- amorphous InGaZnO4 (cooled at 3 K/ps), Ga atom (bonded to 4 O; 3.13 Å from the defect) at an O vacancy holding one H (charge -1; as H on metal; the missing O was bonded to 2 In and 1 Zn; nearest metals Zn at 1.4 Å, Ga at 1.5 Å, In at 2.4 Å, Zn at 2.9 Å and Zn at 3.5 Å): LAK on r2SCAN geometries (remark: such values missed their lab check; a learned potential made the glass; metals trap two of the electrons, and in HSE06 such forms are almost never as stable as charge +1) quadrupole interaction constant C_Q of the ⁷¹Ga nucleus -12.6 MHz